Computed values

With transition-state theory on r2SCAN+rVV10, we obtain for the etch step (*Si)SiCl3 + HCl(g) → *SiH + SiCl4(g) (HCl breaking the last Si-Si back bond; once the site has reacted with 2 HCl) on mono-H-terminated Si(100)-(2×1) (one H bonded to each dimer atom) (1.18 nm² surface cell) (remark: this method missed its lab check on barriers; a lower path may exist; other bonds change too) a log10 of the rate in s⁻¹ at which a free site reacts over the barrier with the gas at 1 Torr, 25 °C of -31.3, a log10 of the rate in s⁻¹ at which a free site reacts over the barrier with the gas at 1 Torr, 250 °C of -16.6, a log10 of the rate in s⁻¹ at which a free site reacts over the barrier with the gas at 1 Torr, 600 °C of -8.6, a log10 of the rate constant (s⁻¹) from the adsorbed state at 25 °C of -24.9 and a log10 of the rate constant (s⁻¹) from the adsorbed state at 250 °C of -9.3. Calculations on the reaction O-H* + SiH2I2 → O-SiH2I* + HI (first ligand exchange) on amorphous SiO2 with 4.1 OH per nm² (1.45 nm² cell) with transition-state theory on rev-vdW-DF2//r2SCAN+rVV10 (remark: r2SCAN+rVV10 missed its lab check on barriers; one patch of a glass that a learned potential made) yield a decadic logarithm of the rate per available site in 1/s, from the gas phase over the barrier, at 1 Torr and 100 °C of -4.4, a decadic logarithm of the rate per available site in 1/s, from the gas phase over the barrier, at 1 Torr and 200 °C of -3.5, a decadic logarithm of the rate per available site in 1/s, from the gas phase over the barrier, at 1 Torr and 300 °C of -3.0, a decadic logarithm of the rate per available site in 1/s, from the gas phase over the barrier, at 1 Torr and 400 °C of -2.6, a log10 of the rate constant in s⁻¹ from the adsorbed state at 100 °C of -0.6 and a log10 of the rate constant in s⁻¹ from the adsorbed state at 200 °C of 2.0.